compound & space group & system & functional & remark & result \\
\hline
C6H14O5 & C2 & at 3 gigapascals & CHGNet 0.3.0+D3(BJ) (machine-learned potential) & - & volume 6.6 Å³/atom \\
AuLuOS & Cmme & - & BLYP & doubtful: it includes the strain energy of another functional's geometry & formation energy -1.84 eV/atom \\